Computed values

We ran r2SCAN+rVV10 on 2H-MoSe2 (P63/mmc) with a substitutional S_Se density of 6.7×10²⁰ cm⁻³ (2.08% of the Se sublattice) (bulk layered, periodic doping with neutral dopants, undoped r2SCAN+rVV10 lattice constants kept, 3m site) (remark: not checked against measurements) and found that its average S nearest-neighbor distance is 2.408 Å, its magnitude of the S off-centring from the lattice site is 0.16 Å and its avg. NN bond length of the replaced host atom (undoped) is 2.530 Å.
We ran r2SCAN-D4/SMD//B3LYP-D4 on cleavage of Ge-O in Ge(OH)F2-OSiH3 by aqueous H2O2, keeping the H2O2 O-O bond, cluster model of the SiGe oxide (3 added explicit waters, c(etchant) = 1 mol/L, along the associative path) (remark: this method missed its lab check; in ωB97M-V/SMD it lies below a neighboring minimum, so is no barrier from that side) and found that its Gibbs energy ΔG of transition state 2 (transfer of hydrogen) relative to the infinitely separated reactants at 25 °C is -6.8 kJ mol⁻¹.
We ran rev-vdW-DF2//r2SCAN+rVV10 on the etch step PF3(g) → F (on 1 Si) + PF2 (on 1 Ge) (PF3 breaking its P-F bond) on bare Si0.5Ge0.5(100), with buckled dimers (p(2×2)) (1.22 nm² cell) (remark: not checked against measurements; one random arrangement of the alloy) and found that its initial-state adsorption energy E_ad (negative for binding) is -0.66 eV and its energy of the product state with respect to the non-interacting reactants is -1.27 eV.
When Sb(Zn) in zincite (zinc oxide) (spin-polarized, total moment 0 μB at charge state +3 and 1 μB at charge state +2, not the lowest-energy structure but a metastable one at charge state +3) is calculated with HSE06 (remark: one charge is never the lowest (negative U); from an extrapolated curve; such barriers missed their lab check, and real ones can be far lower), the E_b,n (classical, CC diagram, q = +3 before capture) is 0.12 eV, the Marcus barrier height for electron trapping at the defect with charge +3 is 0.06 eV and the Marcus activation energy for hole capture by the defect in charge state +2 is 0.03 eV.
When aqueous [Co(H2PO4)2(H2O)4]⁺ (octahedral, singlet, ligand bound by 2 phosphoryl O, protonated at phosphoryl O ×4; ligand, in any protonation state: phosphate) is calculated with B3LYP-D4/C-PCM with 12 explicit outer waters, the average bond distance between Co and the phosphoryl O of the ligand is 1.889 Å, the average Co–OH₂ bond length is 1.930 Å, the number of hydrogen bonds donated to outer-sphere water molecules is 8 and the hydrogen-bond number N_HB (donor: outer waters, acceptor: solute) is 4.
When the band of the rock of NH2 bonded to Si (the 2nd highest in wavenumber of 3 such; one mode per cell) at the reacting site after the step N-HfCl(NH2)2* + NH3 → N-Hf(NH2)3* + HCl (earlier: HfCl4 binds at N-H and loses Cl as HCl, then NH3 replaces the grafted group's Cl with NH2, releasing HCl (twice)) on β-Si3N4(0001) (NH2: 6.0 nm⁻², NH: 6.0 nm⁻²) (supercell cross-section 1.5 nm²) is calculated with rev-vdW-DF2 (remark: such values missed their lab check in r2SCAN+rVV10; the product may have lower forms), the harm. freq. is 923 cm⁻¹.
When Ni located at the Σ5 (001) twist grain boundary of fcc Cu (Γ = 1/0.64 atoms/nm²) is calculated with PBEsol (remark: only its sign in r2SCAN was checked against measurements), the solute-induced change in the work of separation per solute atom in the Rice-Wang model, lowest-energy site on either fracture surface (negative = embrittling) is -0.03 eV.
We ran r²SCAN on the recoil ejection of SiH from the surface of Si(100)-(2×1), with one H on each dimer atom (kick 50° from the outward normal at a random open azimuth to the group SiH as a whole, which has 3 Si-Si bonds to the surface and whose Si lies 1.39 Å below the highest atom, 1.18 nm² cell at 0 K) (remark: Bader's method divides the host's own bonds unreliably) and found that its pre-recoil Bader charge Q_B of the Si that receives the kick is 0.60 e and its mean Bader charge on the bonded Si neighbors before the kick is 0.22 e.